At the Boltzmann equation in PET-MAD, on a structure that the potential relaxed and DFT didn't level, Mg3O4Zn in Pm-3m, #221 (temperature: 300) shows a mean phonon thermal conductivity κph at 300 K from the Peierls-Boltzmann equation with a learned interatomic potential of 19.36 W/m·K, a lattice contribution to the thermal conductivity at 300 K, maximum over all directions (Boltzmann transport, machine-learnt potential) of 19.36 W/m·K, a lattice thermal conductivity along the least conductive direction at 300 K (BTE, machine-learned potential) of 19.36 W/m·K, a κL anisotropy (max/min) at 300 K from the phonon BTE with an ML potential of 1.00, a mean phonon thermal conductivity κph at 300 K for isotopically pure material (Boltzmann transport, machine-learned force field) of 20.11 W/m·K and a mean ratio of phonon linewidth to phonon frequency at 300 K from the Boltzmann equation with MLIP force constants of 1.70 %. According to DFT-r2SCAN, the (116) surface plane of O26SbTa3Zr8 in C2, #5 has a surface energy γ of 1.4 J/m^2. According to r2SCAN+U, V4O9 in C2/c (remark: the magnetic order is undecided) has a magnetic moment per atom of 0.2 μB/atom. According to DFT-r2SCAN, O6SiZn4 in P21, #4 has a minimum principal strain per unit electric field along the polar axis of -6.4 pC/N, a highest piezoelectric coupling k² for thickness-shear vibration of 12.4 %, a max. clamped-film piezoelectric constant e31,f of 0.96 C/m2 and a maximum energy harvesting figure of merit e31,f²/ε of 12.8 GPa. According to DFT-r2SCAN, Ge3Nb12Pt in Fm-3, #202 has a magnetic moment per atom of 0.0 μB/atom. According to DFT-r2SCAN, Mg2O7Si2Sr in Cmcm, #63 has a bulk elastic modulus of 96 GPa. At the DFT-r2SCAN level, Ca3P2Pt in Pnma, #62 shows a V/N of 23 Å3/atom. According to DFT-r2SCAN, the (010) surface plane of Dy2EuN6Ta2W in Cmcm, #63 has a surface energy γ of 1.9 J/m^2. According to DFT-r2SCAN, BBeGaO4 in R3, #146 has a calculated bandgap energy of 5.2 eV. At the DFT-r2SCAN level, BaBiKNbO6 in F-43m, #216 shows a bulk elastic modulus of 140 GPa. According to r2SCAN, for the best-conducting or the mean polarisation, Ca2Zn17 in R-3m, #166 has an energy ħω_pl of the lowest plasma resonance (highest-conductivity or mean polarisation) of 12.00 eV. According to r2SCAN with independent particles and HSE06's gap, at long wavelengths, CSi in P6222, #180 (gap: HSE06, wavelength: 589, thickness: 500) has an independent-particle refractive index in the long-wavelength limit of 3.03 and a static birefringence Δn (IPA) of 0.008. When CSi (phase not stated) is measured, the size of the birefringence is 0.043 (single crystal, at 589 nm). When CSi (α, P63mc) is measured, the refractive index is 2.68. At the r2SCAN+rVV10 level, LiMgS3Tm in Imm2, #44 shows a volumetric mass density of 4.38 g cm⁻³ and a formation energy with respect to competing phases of 13 meV per atom. At the DFT-r2SCAN level, the (11-22) surface of Ta5Ga3C in P63/mcm shows a surface energy γ of 2.5 J/m^2. According to r2SCAN's bands fitted to HSE06's (with spin-orbit coupling), HgMg17Si9 in R3, #146 (temperature: 300, bands: hse06, carriers: holes, doping: 19) has an Eg used (HSE06+SOC) of 0.49 eV. According to Boltzmann equation in PET-MAD, on a structure that the potential relaxed and DFT didn't, LaMoN3 in C2/c (temperature: 300) has a mean phonon thermal conductivity κph at 300 K from the Peierls-Boltzmann equation with a learned interatomic potential of 0.85 W/m·K, a lattice contribution to the thermal conductivity at 300 K, maximum over all directions (Boltzmann transport, machine-learnt potential) of 1.14 W/m·K, a lattice thermal conductivity along the least conductive direction at 300 K (BTE, machine-learned potential) of 0.66 W/m·K, a κL anisotropy (max/min) at 300 K from the phonon BTE with an ML potential of 1.72, a mean phonon thermal conductivity κph at 300 K for isotopically pure material (Boltzmann transport, machine-learned force field) of 0.85 W/m·K and a mean ratio of phonon linewidth to phonon frequency at 300 K from the Boltzmann equation with MLIP force constants of 6.42 %. According to r2SCAN+rVV10, SbTe in P-3m1 has a rigidity modulus of 22 GPa and a Young's modulus of 53 GPa. At the a learned potential, on a structure that the potential relaxed and DFT didn't level, Hf3Te2Ti in P4mm, #99 shows an equilibrium volume V0 from ML force field relaxation only (no DFT relaxation) of 23.30 Å3/atom, a formation energy from a machine-learning potential on its own relaxed structure without DFT relaxation of -0.584 eV atom⁻¹ and an energy relative to competing phases from a machine-learning potential, on a geometry optimized with the potential but not with DFT of 32 meV per atom. At the r2SCAN+rVV10 level, MgZn3Se4 in I-42m shows a magnetic moment per atom of 0.0 μB/atom. According to r2SCAN+rVV10, S3Zr2 in R-3, #148 has a rigidity modulus of 51 GPa and a Young's modulus of 127 GPa. According to Boltzmann equation in the hybrid HSE06, LaOS in Cmce, #64 (temperature: 300) has a κl,avg (HSE06, T = 300 K) of 5.8 W/m·K, a κL along the lowest-κ direction at 300 K (HSE06, BTE) of 3.73 W/m·K, a ratio of largest to smallest principal lattice thermal conductivity at 300 K from the phonon Boltzmann equation at the HSE06 level of 1.84, an average phonon broadening relative to mode frequency at 300 K from the BTE with the HSE06 hybrid functional of 2.06 % and an off-diagonal share of the lattice thermal conductivity at 300 K in an HSE06 BTE calculation of 4.64 %. At the DFT-r2SCAN level, As2BaIr2 in I4/mmm, #139 shows a magnetic moment per atom of 0.0 μB/atom. At the DFT-r2SCAN level, O9Sr3W2 in C2/c, #15 shows a rigidity modulus of 63 GPa and a Young's modulus of 158 GPa. At the DFT-r2SCAN level, orthorhombic-I ZrO2 in Pbca shows a rigidity modulus of 112 GPa and a Young's modulus of 288 GPa. Experimentally, ZrO2 (phase not stated) has a shear modulus of 95 GPa (ceramic, 298 K, dense, CaO-stabilised) and a Young's modulus of 200 GPa (ceramic, in tension).